{"compound": "amorphous HfO2 with 6.7 OH per 100 Å² of surface", "system": "reaction Si3H8 → SiH2(SiH3)* + SiH3*, 1.19 nm² of surface per supercell", "method": "HSE06-D3(BJ)//r2SCAN+rVV10", "remark": "not checked against measurements; one patch of a glass that a learned potential made; other bonds change too", "ΔE, separated reactants → adsorbed products [eV]": -0.80}